When Ga<sub>Si</sub> in tetragonal BeSiSb<sub>2</sub> (space group I-42d) (1/8 substitution) is calculated with LDA (remark: doubtful: it includes the strain energy of another functional's geometry), the substitution energy E<sub>sub</sub> is -0.27 eV.
When the (001) surface of HfTiGe (space group I4/mmm) (14.7 Å film) is calculated with HSE06, the N(E) within ~0.2 eV of E<sub>F</sub> is 0.619 states/eV per atom.
When the (001) surface of orthorhombic Ir<sub>5</sub>Rh<sub>4</sub> (space group Immm) (22.8 Å thick) is calculated with HISS, the computed band gap is 0.00 eV.
When Co<sub>Ir</sub> in monoclinic Ca<sub>3</sub>Ir<sub>2</sub>Ge<sub>4</sub> (space group C2/m) (1/8 substitution) is calculated with LDA, the N(E) within ~0.4 eV of E<sub>F</sub> is 0.435 states/eV per atom.
We ran r2SCAN on a neutral O vacancy (next to 1 Ru) in Sr4RuFeO8 (space group Cmmm) (28-atom cell) and found that its N(E) within ~0.4 eV of E<sub>F</sub> is 0.198 states/eV per atom, its spin polarization ratio near the Fermi energy is -96.63 %, its net magnetic moment of the simulation cell (spin only) is 16 μB and its largest local spin magnetic moment μ<sub>spin</sub> is 3.922 μB.
When Te<sub>I</sub> (6-fold site) in orthorhombic AgHgSI (space group Pmma) (1/8 substitution) is calculated with WC, the net magnetic moment of the simulation cell (spin only) is 1 μB and the largest local spin magnetic moment μ<sub>spin</sub> is 0.502 μB.
We ran BEEF-vdW on La<sub>Sr</sub> in monoclinic SrPtPd<sub>2</sub>As (space group C2/m) (1/6 substitution) (remark: doubtful: it includes the strain energy of another functional's geometry) and found that its substitution energy E<sub>sub</sub> is -0.95 eV.
We ran HSE06+D3(BJ) on monoclinic In<sub>4</sub>SeS<sub>7</sub> (space group Cm) and found that its alloy formation enthalpy from the C2/m parent compounds InSe<sub>2</sub> and InS<sub>2</sub> is 7.130 meV per atom.